First-principles data

HSE06 on r²SCAN+rVV10 geometries run on stack of α-In2Se3-type In2S3 (fourfold side up), α-In2Se3-type In2S3 (fourfold side down) and α-In2Se3-type In2S3 (fourfold side down) (bottom to top) in AcBbA BaAcB AbBcA stacking, stacking notation starts at the bottom, capitals mark anions (remark: not checked against measurements; rough, as the gap is nearly or fully closed) finished: top of the valence band at 0.25 of the distance from Γ to M referred to the vacuum level above = -7.761 eV, fraction of the VBM probability density in layer 1 from the bottom = 0.00 %, fraction of the VBM probability density in layer 2 from the bottom = 0.00 %, fraction of the VBM probability density in layer 3 from the bottom = 100 %, zone-center conduction-band minimum (CBM) measured from the upper-surface vacuum level = -7.639 eV, projected weight of the lowest-energy conduction band state on layer 1 from the bottom = 50 %
B2GP-PLYP-D3(BJ)//ωB97X-D3(BJ) run on removal of one hydrogen atom from an isolated BH3(OH2) molecule to leave BH2(OH2) (remark: not checked against measurements) finished: bond strength (BDE, 0 K) = 4.31 eV
DFT (r2SCAN) run on La,Ce-codoped polar orthorhombic (Pca2_1) ZrO2 with La on 12.5% and Ce on 6.25% of the cation sites and compensating vacancies on 3.12% of the O sites, zero stress, one Zr26La4Ce2O62 special quasirandom structure (SQS) (remark: the polar phase is strongly distorted) finished: average low-frequency dielectric constant at constant strain = 30.6, static relative permittivity ε_r along the long axis a at constant strain = 25.9, b-axis static k value at fixed strain = 30.8, ε_33^S (static, polar axis c) = 35.0
r²SCAN+rVV10 run on polar Pca2₁ Hf0.5Zr0.5O2 containing Nd on 12.5% of cation sites together with compensating O-site vacancies on 3.12% of O sites, zero stress, one Hf14Zr14Nd4O62 special quasirandom structure (SQS) finished: mean BEC of Nd = 4.14 e, mean BEC of Hf = 5.18 e, mean BEC of Zr = 5.28 e, mean BEC of O = -2.63 e
DFT (r2SCAN) run on Mo self-diffusion along the coincidence interface of Mo(001) with TiN(001), 8:9 surface unit cells, twist angle 45°, in-plane strain in TiN of -0.7% and -0.7% (remark: this method missed its lab check; an idealized interface) finished: diffusion barrier of the Mo vacancy along [010] = 1.70 eV, diffusion barrier of the Mo vacancy along [-100] = 1.70 eV, molybdenum self-interstitial migration barrier, [010] direction = 0.71 eV, molybdenum self-interstitial migration barrier, [-100] direction = 0.71 eV
DFT (PBEsol) run on AlN in the NaCl (B1) structure containing 4.17% magnesium and 4.17% hafnium on the metal sites, zero stress, one Al44Mg2Hf2N48 special quasirandom structure (SQS) (remark: the same calculation in r2SCAN+rVV10 missed its lab check) finished: energy referenced to the wurtzite polymorph = 178.0 meV per formula unit
DFT (r2SCAN) run on amorphous In-Ga-Zn oxide (In:Ga:Zn = 4:2:3), Ga atom (bonded to 4 O; 3.08 Å from the defect) at interstitial H (charge -1; as a hydroxyl; nearest metals Zn at 2.5 Å, In at 2.7 Å, In at 2.7 Å, In at 2.9 Å and Ga at 3.1 Å) (remark: not checked against measurements; a learned potential made the glass; it may ionize in a larger cell; metals trap two of the electrons, and in HSE06 such forms are almost never as stable as charge +1; without the cell's charged background, about 0.2 eV higher per unit of positive charge; with the core hole its sign may differ) finished: ΔE_B(Ga 1s, initial state) with respect to the pristine-film Ga average = 0.13 eV, change in the atom's initial-state Ga 1s binding energy on introducing the defect = 0.11 eV
r²SCAN+rVV10//rev-vdW-DF2 run on CH3CCH* ⟶ CH3CC* + H* dissociation on the mixed Ru/Si-terminated (110) facet of RuSi (CsCl type) (remark: not checked against measurements) finished: energy change of the surface reaction, each species adsorbed on its own = 0.22 eV
transition-state theory on r²SCAN+rVV10 run on amorphous SiO2 with 4.1 OH per nm², reaction [C6H4N3]* + Hf(NMe2)4 → NMe2* + [C6H4N3]Hf(NMe2)3 (Hf(NMe2)4 = tetrakis(dimethylamido)hafnium) at a full inhibitor layer of benzotriazole (bound by benzotriazole + OH* → C6H4N3* + H2O; 2.1 per nm²), less one molecule per cell,, 1.45 nm² cell, gas at 10 Pa (remark: not checked against measurements; one patch of a glass that a learned potential made; the reference layer relaxed to a lower form; the slab has a lower form; with estimated vibrations) finished: E_a for desorption of the gaseous product (Arrhenius, 250 °C) = 1.38 eV, log10 of the product desorption prefactor in s⁻¹ (250 °C) = 19.6, log10 k_des (k_des in s⁻¹) for the gaseous product at 250 °C = 6.4
HSE06-D3(BJ)//r²SCAN+rVV10 run on Si(100)-(2×1), with one H on each dimer atom, reaction Si-H* + SiH3(NSi2H6) → Si-NSi2H6* + SiH4, 1.18 nm² cell (remark: not checked against measurements) finished: ΔE_r for forming the adsorbed products from the non-interacting reactants = -0.57 eV, reaction energy including product desorption, relative to the separated reactants = -0.34 eV, gaseous product desorption energy = 0.23 eV
hybrid DFT (HSE06) run on F_O in a-InGaZnO4 (cooling rate 3 K/ps), O site, original bond lengths Zn–O 2.02 Å, In–O 2.07 Å, Zn–O 2.10 Å, In–O 2.12 Å (remark: a learned potential made the glass; not checked against measurements; one site in one model) finished: reaction energy for filling the oxygen vacancy with ½F2 (charge state 0 → +1, Fermi level at the CBM, negative if favorable) = -4.01 eV, reaction energy for filling the oxygen vacancy with ½F2 (charge state +2 → +1, Fermi level at the CBM, negative if favorable) = -4.44 eV
PBE0-D3(BJ)//ωB97X-D3(BJ) run on loss of O⁻ from Nb(O)H3 on gas-phase electron attachment to leave neutral NbH3 (remark: not checked against measurements; a structure keeps a stray imaginary mode) finished: thermochemical onset at 0 K = 6.34 eV
scalar-relativistic r²SCAN run on two-atom system of uncharged Be and Sc in free space, most stable electronic state found, plus sign indicates excess positive charge on the Sc side finished: dipole moment μ at an interatomic distance of 2.2 Å = 1.97 D
PW6B95-D3(BJ)//ωB97X-D3(BJ) run on protonolysis reaction SiH2Cl2(g) + CH3CH(CH3)OH(g) → SiHCl2OCH(CH3)2(g) + H2(g) finished: 298 K reaction enthalpy = -111.0 kJ/mol
DFT (r2SCAN) run on a-GaZnO (Ga:Zn = 2:1), 13 non-hydroxyl O atoms (those within 4 Å of the defect) at interstitial H (charge +1; as a hydroxyl; nearest metals Ga at 2.4 Å, Ga at 2.5 Å, Zn at 2.8 Å, Zn at 2.9 Å and Zn at 3.3 Å) (remark: not checked against measurements; a learned potential made the glass; includes a lasting rearrangement of the glass; without the cell's charged background, about 0.2 eV higher per unit of positive charge) finished: initial-state contribution to the mean oxygen 1s binding-energy shift from the same atoms in the absence of the defect = 0.15 eV
r²SCAN+rVV10 run on hydroxylated m-HfO2(001) with 7.6 bridging OH groups per nm², reaction O-Hf(C5H5)(NMe2)2* + H2O → O-Hf(C5H5)(NMe2)(OH)* + HNMe2 (co-reactant's ligand exchange; following O-H* + HfCp(NMe2)3 → O-Hf(C5H5)(NMe2)2* + HNMe2; the grafted Hf is bonded to two O and one OH of the surface), 1.06 nm² surface cell finished: Bader atomic charge Q(N) of the reacting atom in the transition-state structure = -1.20 e, Bader atomic charge Q(O) of the reacting atom in the transition-state structure = -1.21 e, Bader atomic charge Q(H) of the reacting atom in the transition-state structure = 0.61 e
rev-vdW-DF2 run on TaBr3 on Al-terminated Al3Ta(110) finished: change in zero-point energy upon adsorption = 0.02 eV, sum of net atomic Bader charges over the adsorbate = -1.19 e, Δφ on adsorption at 1.4 nm² per adsorbate = 0.52 eV, largest harmonic frequency of the adsorbed species = 207 cm-1
PBEsol on r²SCAN geometries run on hexagonal tantalum silicide (TaSi2) (P6_222, #180), Co_i migration (remark: not checked against measurements) finished: migration energy along [100] = 2.69 eV, migration barrier in all three dimensions = 2.81 eV, highest saddle-point energy along the Co diffusion path relative to bulk Co = 3.74 eV
B2GP-PLYP-D3(BJ)//ωB97X-D3(BJ) run on the gas-phase dissociative electron attachment e⁻ + GaF3(PMe3) → GaF2(PMe3)⁻ (as loosely held pieces) + F (remark: not checked against measurements) finished: thermochemical onset at 0 K = 3.71 eV
ωB97X-D3(BJ) run on product complex of the gas-phase protolysis Ir(acac)(CO)2 + H2O2 → Ir(OOH)(CO)2 + Hacac, singlet; Hacac: acetylacetone (enol), acac: acetylacetonate finished: ΔS(298 K, 1 bar) relative to separated reactants = -145.8 J/(mol K), total Hirshfeld charge of the reactant 1 fragment = 0.15 e
PBEsol + Boltzmann transport with a constant relaxation time run on Lu5NiPb3 (P63/mcm), r2SCAN structure (remark: the same calculation in r2SCAN missed its lab check on Hall coefficients for a constant mean free path) finished: ordinary Hall coefficient R_0 at 295 K in a weak field parallel to a (negative for electron-like carriers) = -5.95 ×10⁻¹⁰ m³/C, normal Hall coefficient at 295 K in a weak magnetic field parallel to c (negative for n-type conduction) = -5.72 ×10⁻¹⁰ m³/C, ordinary Hall coefficient R_0 in the weak-field limit at 295 K, averaged over directions (negative for electron-like carriers) = -5.88 ×10⁻¹⁰ m³/C
r²SCAN on r²SCAN+rVV10 geometries run on 2H-WSe2 (P63/mmc) with V on 2% of the W sites (3.2×10²⁰ cm⁻³), bulk layered crystal, periodic array of neutral dopants, at the undoped r2SCAN+rVV10 lattice, no spin-orbit coupling (remark: not checked against measurements) finished: calculated E_g (undoped host) = 1.136 eV
hybrid DFT (HSE06) run on zinc-blende GaAs, nitrogen-vacancy pair (N_As–Va_Ga), charge -2, spin 1/2, about C1 symmetry, nucleus: As with 3 Ga at 2.44 to 2.47 Å, with the most spin (remark: the isotropic part lacks core polarization; in a test radical the isotropic part was over 25% off the all-electron value) finished: ⁷⁵As principal hyperfine coupling constant of smallest magnitude = 330 MHz, ⁷⁵As principal hyperfine coupling constant of intermediate magnitude = 334 MHz, ⁷⁵As hyperfine principal component A_zz (largest in magnitude) = 656 MHz
PBE0-D3(BJ) on r²SCAN+rVV10 geometries run on silicon oxycarbide (amorphous, 9 at% C, 0 at% H, model formula Si42C10O64), reaction Si-C + NH3 → Si-NH2 + H-C of one molecule with one Si-C bond, site-averaged over 3 representative bonds (remark: barely checked against measurements; the glass is a bond-switching model; probably about 0.2 eV too low, to judge by coupled cluster on molecules) finished: E(TS) − E(free molecule) − E(empty glass) = 3.18 eV
HISS run on wurtzite GaN (P63mc), vacancy of N, net spin 0 μB at charge +1 and 1 μB at charge 0 (remark: such values missed their lab check) finished: vertical photoionization energy for electron emission from charge state 0 = 1.32 eV, vertical emission energy for radiative capture of a hole by the defect in charge state 0 = 2.74 eV
ωB97M-V/SMD//B3LYP-D4 run on second intermediate in the aqueous cleavage of the Si-Si bond of Si(OH)3-SiH3 (a cluster model of silicon) by F⁻ with NH4⁺, 3 further explicit waters, etchant at 1 mol/L, its parts already together, associative path; at this point: with the bond broken and a new group on the center finished: IAO partial charge of the central Si = 1.98 e, IAO charge on the leaving Si = -0.24 e, WBI of the newly formed Si–F bond = 0.62
RPBE on r²SCAN geometries run on orthorhombic titanium silicide (TiSi2) (Fddd, #70), Ta_i migration, c > b > a (remark: not checked against measurements; a lower, disordered structure isn't counted) finished: migration energy along [101] = 1.38 eV, migration barrier in all three dimensions = 1.56 eV, highest saddle-point energy along the Ta diffusion path relative to bulk Ta = 4.19 eV, true interstitial energy above the ground-state configuration on a host lattice site = 0.37 eV, migration barrier for purely interstitial diffusion, without occupying a host lattice site = 1.20 eV
LAK on r²SCAN geometries run on a-GaZnO (Ga:Zn = 5:1), H atom (of a hydroxyl; nearest O at 0.974 and 2.14 Å; its O has Ga at 1.96 Å (which has 5 O), Ga at 2.02 Å (5 O), Ga at 2.30 Å (5 O)) at interstitial H (charge -1; as a hydroxyl; nearest metals Ga at 2.5 Å, Ga at 2.6 Å, Ga at 2.6 Å, Ga at 2.7 Å and Ga at 2.8 Å) (remark: such values missed their lab check, which had only other elements; a learned potential made the glass; metals trap two of the electrons, and in HSE06 such forms are almost never as stable as charge +1) finished: ²H quadrupolar coupling constant (C_Q) = 0.266 MHz, η_Q = 0.03
PBEsol ΔSCF on r²SCAN+rVV10 geometries run on bare Ru(0001), surface Ru atom (bonded to 9 Ru, and to S of the adsorbate; level with the adsorbate-free surface's top heavy atom) beside reacted MeSO3H (split into CH3O2S (on Ru) and OH (on Ru)), coverage 0.99 per nm² (remark: its lab check passed, but had no case like this; other products may be lower) finished: Ru 3d5/2 core-level binding energy relative to E_F (calibrated against one experimental peak) = 279.71 eV, Ru 3d5/2 core-level shift with respect to the substrate line = -0.28 eV
DFT (r2SCAN) run on In-Ga-Zn oxide (amorphous, 3:1:1 metal atomic ratio), O atom (of a hydroxyl; neighbours Zn at 2.12 Å (which has 4 O), In at 2.20 Å (5 O), In at 2.27 Å (4 O); H at 0.985 Å; 0.99 Å from the defect) at interstitial H (charge -1; as a hydroxyl; nearest metals In at 2.5 Å, Zn at 2.7 Å, In at 2.7 Å, In at 2.8 Å and Zn at 3.1 Å) (remark: not checked against measurements; a learned potential made the glass; it may ionize in a larger cell; metals trap two of the electrons, and in HSE06 such forms are almost never as stable as charge +1; without the cell's charged background, about 0.2 eV higher per unit of positive charge; with the core hole its sign may differ) finished: ΔE_B(O 1s, initial state) with respect to the pristine-film O average = 0.87 eV, change in the atom's initial-state O 1s binding energy on introducing the defect = 1.41 eV
r²SCAN+rVV10 run on one Nb atom on free-standing monolayer 1H-MoS2 with a 21.8° tilt boundary of pentagons and heptagons, with Mo-Mo bonds, where it lands (remark: this method missed its lab check) finished: d_⊥ from the sheet mid-plane = 1.68 Å
hybrid DFT (HSE06) run on an O vacancy with added 2 F near the interface of amorphous HfO2 on amorphous In2O3, 1.0 Å into the amorphous HfO2 from interface 1 (remark: one site in one model; shallow levels aren't counted) finished: charge state stable throughout the band gap of amorphous In2O3 = 0.00 e